First-principles data

dicobalt hexacarbonyl tert-butylacetylene adsorbed on hydroxylated bixbyite In2O3(111), with 3.4 bridging OH per nm², coverage 0.56 per nm², intact by r²SCAN+rVV10 (remark: a bond of the surface opens) => shortest bond length between an O atom of the adsorbate and an In atom of the surface 2.24 Å, shortest bond length between an C atom of the adsorbate and an O atom of the surface 1.26 Å, largest adsorption-induced change in C-O bond length 0.206 Å, largest adsorption-induced change in Co-C bond length 0.134 Å, largest Co-Co bond length change, adsorbed minus free molecule 0.013 Å
Zn on Al's site near the interface of amorphous Al2O3 on amorphous In3GaZn2O8, 0.7 Å into the amorphous Al2O3 from interface 2, at a site bonded to 5 O, Fermi level at the VBM of amorphous In3GaZn2O8, against hcp Zn and fcc Al by HISS (remark: one site in one model; a hybrid's energy for a metal is a doubtful reference; not checked against measurements) => ΔH_f (q = 0) 6.37 eV, ΔH_f (q = -1) 6.77 eV
SiCl₂* dissociation to SiCl* and Cl* on Mo/Si-terminated t-MoSi₂(110) by rev-vdW-DF2 (remark: not checked against measurements) => reaction energy for separately adsorbed reactants and products -0.30 eV
boron-doped amorphous silica (4 B per 15 Si, Si₃₀B₈O₇₂ supercell), one CO2 molecule, most favorable site in one cell, center to nearest glass atom 2.96 Å before insertion, shortest contact after insertion 2.79 Å for O–B, no thermal motion by r²SCAN+rVV10 (remark: the glass is a bond-switching model) => rigid-host harmonic ω_max of the guest 2410 cm^-1, 2nd highest harmonic frequency from the guest-only partial Hessian 1360 cm^-1, harmonic vibrational frequency of the guest's 3rd highest mode with the glass atoms frozen 640 cm^-1, ω_harm of the guest (4th highest mode, fixed host) 630 cm^-1, ω_harm of the guest (5th highest mode, fixed host) 110 cm^-1, ω_harm of the guest (6th highest mode, fixed host) 90 cm^-1
Ge(001)-(2×1)-H surface, reaction SnH4(g) + H* → SnH3* + H2(g) (exchange with a surface group; the two bonds swap partners) at a surface Sn atom next to Ge, 2.56 nm² supercell by ωB97M-V//r²SCAN+rVV10 with a CCSD(T) cluster correction (remark: not checked against measurements) => adsorption energy of the reactant before it reacts (negative values mean binding) -0.31 eV, reaction energy from separated reactants to separated products -0.83 eV, energy of the adsorbed products relative to the separated reactants, before desorption -0.89 eV, E_des of the gaseous product 0.06 eV
one S atom on free-standing monolayer 1H-WS2 with one S vacancy in the upper face by rev-vdW-DF2 on r²SCAN+rVV10 geometries (remark: r2SCAN+rVV10 missed the one such barrier measured; bonds of the sheet break open; the guest pulls one of the sheet's atoms from its place; the atom probably desorbs more easily than it passes; changing places with one of the sheet's atoms may be far easier; partly strain, at r2SCAN+rVV10's lattice constant) => activation energy for crossing the sheet downward from its landing site 7.15 eV, barrier for passage through the layer for an atom arriving from below, measured from where it lands 3.03 eV
tantalum trialuminide in I4/mmm, no. 139, D0₂₂, uniaxial tension along [101], other stresses relaxed by r²SCAN => d(Ta–Al) of the most stretched bond at tensile strain ε = 12.5% 3.256 Å, d(Ta–Al) of the most stretched bond at tensile strain ε = 15% 3.352 Å, d(Ta–Al) of the most stretched bond at tensile strain ε = 17.5% 3.449 Å, d(Ta–Al) of the most stretched bond at tensile strain ε = 20% 3.545 Å
clean InAs(110), neutral Te atom on As's site, 1.57 nm² cell by rev-vdW-DF2//r²SCAN+rVV10 (remark: r2SCAN+rVV10 missed its lab check; may include the trapping of the dopant's carrier) => E_seg(6→surface), negative = favourable -0.54 eV, E_seg (layer 6 → layer 2), negative if favorable -0.05 eV, segregation energy from the sixth atomic layer to the third atomic layer, negative if favourable -0.01 eV, E_seg, 6th → 4th layer (negative if favorable) 0.13 eV
bare Ti(0001), C atom (in C2H6N; bonded to 3 H and N, and to 2 Ti of the surface) of reacted SiMe2(NMe2)2 (split into C4H10NSi (on Ti), 2 × H (on Ti) and C2H6N (on Ti)), coverage 0.84 per nm² by r²SCAN on r²SCAN+rVV10 geometries (remark: other products may be lower) => ground-state Bader charge of C 0.27 e, atoms-in-molecules (AIM) charge on C with the core vacancy present and its charge counted -0.81 e, screening electrons gained by the adsorbate with the core hole (Bader count, which overstates charge transfer) 0.77
α-quartz silica in P3₂21, no. 154, hafnium–zirconium complex (Hf_Si–Zr_Si), ground-state structure at each charge state q by r²SCAN (remark: the pair may not be bound; not checked against measurements) => algebraically smallest eigenvalue of P_ij, the elastic dipole tensor, in the 0 charge state (positive if the crystal expands) 5.7 eV, P_2 (q = 0), elastic dipole tensor eigenvalue with P_1 ≤ P_2 ≤ P_3 (positive for expansion) 6.3 eV, maximum eigenvalue of the elastic dipole tensor P_ij for q = 0 (positive = expansive) 16.2 eV
t-phase HfO₂ (space group P42/nmc) with 3.12 cation% Ca and 3.12 cation% Mo, unstressed, disorder represented by a single Hf₃₀CaMoO₆₄ quasirandom cell by GGA-PBEsol (remark: not checked against measurements; the tetragonal cell is distorted, and is tetragonal only on average) => ⟨ε_∞⟩ 5.20
wurtzite aluminum nitride in P6₃mc, no. 186, carbon–titanium complex (C_N–Ti_Al), charge +1, spin 1/2, about C3v symmetry, nucleus: Ti with 3 N at 1.92 Å and 1 C at 1.97 Å, part of the defect, 1.97 Å from the atom with the most spin by HSE06 => Voronoi atomic spin population ρ 0.209 electrons, integrated s spin density inside the atomic PAW sphere 0.026 electrons, PAW-sphere p spin population of the atom 0.027 electrons, d-projected spin magnetization within the atom's PAW sphere 0.187 electrons
bare Ni(111), ordered monolayer of the amine C4H11N (R-NH2 → RNH2*, R = butyl), 5.5 molecules per nm², 2 per cell by BEEF-vdW on rev-vdW-DF2 geometries (remark: not checked against measurements) => reaction energy per molecule relative to the uncoated surface and gas-phase molecules (negative = favorable) -0.55 eV, WF of the uncoated surface 5.28 eV
Co diffusion along the coincidence interface of Cu(111) with β-Si3N4(0001), matched at 9:1 surface cells, rotated by 0°, Si3N4 strained by -0.3% and -0.3% by GGA-PBEsol (remark: the same calculation in r2SCAN missed its lab check; an idealized interface) => energy difference between substitutional Co and the most stable state of Co there 0.00 eV, excess energy of the Co_Cu–V_Cu defect complex over the most favorable Co state there 0.89 eV, ΔE_int for Co (interstitial or interstitialcy, relative to the most stable Co state there) 0.48 eV
beta-gallium oxide in C2/m, no. 12, nitrogen–vacancy complex (N_O–V_Ga), mean bond lengths 1.84 Å to the 4 O neighbours of the Ga site and 1.91 Å to the 3 Ga neighbours of the O site, net magnetization 1 μB at charge +3 and 0 μB at charge +2, metastable configuration of charge +2 by HSE06 (remark: one charge is never the lowest (negative U); the same atoms are lower as another defect; it has rearranged away from the named sites; the host also self-traps holes; such barriers missed their lab check, and real ones can be far lower) => classical hole trapping barrier from configuration-coordinate potential energy curves, defect charge +2 before capture 0.00 eV, Marcus barrier for valence-band hole capture by the +2 charge state 0.00 eV
N substituting for O near the a-HfO₂/a-InGaZn₄O₇ interface, a-HfO₂ side, 0.7 Å from interface 2, site with 3 Hf nearest neighbors by HSE06 (remark: one site in one model; this method missed its lab check) => isotropic part of the 14N hyperfine tensor at the atom with the largest spin, charge state 0 27.4 MHz
AsGaIn≡As• near Al₂O₃ on As-terminated In₀.₅Ga₀.₅As(001), 1.3 Å into the In0.5Ga0.5As from interface 1, the upper As-terminated (001) face of In0.5Ga0.5As against Al2O3, total charge 0, reaction: among the atoms of As-H + HCl, a step that breaks As-H and As-H and forms H-H by HSE06 (remark: one path at one site in one model; a more direct path may be much lower; not checked against measurements) => forward barrier height 1.82 eV, reverse barrier 0.93 eV
HfO₂ (amorphous) on WSe₂ (monolayer), O atom (bonded to 3 Hf at 2.14 to 2.23 Å; 5.1 Å from the defect's centre; 2.8 Å into the amorphous HfO2 from the interface) at interstitial H (charge -1; 1.2 Å into the amorphous HfO2 from the interface) in a stack by r²SCAN ΔSCF on HSE06+D3(BJ) geometries (remark: atoms' shifts narrowly missed their lab check; one small model of the interface) => O 1s binding energy shift relative to the average inside the defect-free amorphous HfO₂ -0.41 eV
Ga7AlAs8 in F-43m, Sb on Ga's site, an ordered alloy, on the 4a site with 4 As neighbours at a mean 2.46 Å by DD-RSH-CAM => nearest-neighbour Sb–As distance, charge state +2 2.59 Å, distance of the Sb atom from the lattice site, charge +2 0.03 Å, nearest-neighbour Sb–As distance, charge state +1 2.63 Å, distance of the Sb atom from the lattice site, charge +1 0.12 Å, nearest-neighbour Sb–As distance, charge state 0 2.67 Å, distance of the Sb atom from the lattice site, charge 0 0.50 Å
amorphous In-Ga-Zn oxide (In:Ga:Zn = 1:1:2), Ga atom (bonded to 4 O; 3.39 Å from the defect) at interstitial H (charge +1; as a hydroxyl; nearest metals Zn at 2.4 Å, Zn at 2.6 Å, Ga at 2.6 Å, In at 2.8 Å and Ga at 2.8 Å) by r²SCAN (remark: such values missed their lab check; a learned potential made the glass) => ⁷¹Ga quadrupolar coupling constant C_Q -9.5 MHz, η_Q 0.34
the reaction RuCl4* → RuCl3* + Cl* on Ru(0001) precovered with 13.8 Al per nm², 1.02 nm² cell by RPBE//rev-vdW-DF2 (remark: further bonds break past the saddle) => activation energy (E_a) relative to the adsorbed reactant state 0.38 eV, transition-state energy relative to the gas-phase reactant -3.80 eV, transition-state energy relative to that on the clean surface, both referenced to the gas phase -0.18 eV
amorphous Ga-Zn oxide (Ga:Zn = 1:1), Zn atom (neighbours O at 1.94, 1.96, 1.96 and 1.96 Å; nearest metal Ga at 3.11 Å; 3.59 Å from the defect) at an O vacancy (charge +2; the missing O was bonded to 2 Ga and 1 Zn; nearest metals Ga at 2.0 Å, Ga at 2.1 Å, Zn at 2.1 Å, Ga at 2.2 Å and Ga at 3.2 Å) by r²SCAN ΔSCF (remark: not checked against measurements; a learned potential made the glass; includes a lasting rearrangement of the glass; without the cell's charged background, about 0.2 eV higher per unit of positive charge) => Zn 2p chemical shift in binding energy, referenced to the average of all Zn sites in the defect-free film -0.59 eV
diamond-cubic Ge in Fd-3m, Al on Ge's site next to Sb on Ge's site, in its lowest form at each charge by HSE06 => algebraically smallest eigenvalue of P_ij, the elastic dipole tensor, in the 0 charge state (positive if the crystal expands) 5.6 eV, P_2 (q = 0), elastic dipole tensor eigenvalue with P_1 ≤ P_2 ≤ P_3 (positive for expansion) 6.2 eV, maximum eigenvalue of the elastic dipole tensor P_ij for q = 0 (positive = expansive) 6.2 eV
F-covered monoclinic HfO₂(-111), 18.3 F atoms/nm², ligand transfer F* + Htfac → tfac* + HF (tfac = trifluoroacetylacetonate), which hands tfac to a top Hf atom (originally bonded to 5 F and 3 O), 1.31 nm² supercell by transition-state theory on RPBE//r²SCAN+rVV10 (remark: r2SCAN+rVV10 missed its lab check on barriers; the barrier may be largely the molecule's release from another site; the starting site has a lower form; the surface is metastable, as it has a lower form) => log10 of the reaction rate per free site (s⁻¹) from the gas at 1 Torr and 150 °C -29.4, log10 of the reaction rate per free site (s⁻¹) from the gas at 1 Torr and 250 °C -23.8, log10 of the reaction rate per free site (s⁻¹) from the gas at 1 Torr and 350 °C -20.0